DFT results

harmonic transition-state theory on rev-vdW-DF2 run on the reaction SiCl2N(CH3)2* → SiClN(CH3)2* + Cl* on Ru/Si-terminated CsCl-type RuSi(110) (remark: this method missed its lab check on barriers) finished: decadic logarithm of the forward rate coefficient in s⁻¹ at 200 °C = 7.9, decadic logarithm of the forward rate coefficient in s⁻¹ at 300 °C = 8.9, decadic logarithm of the forward rate coefficient in s⁻¹ at 400 °C = 9.6, common logarithm of the rate constant of the back reaction in s⁻¹ per site, at 300 °C and unit coverages = 9.8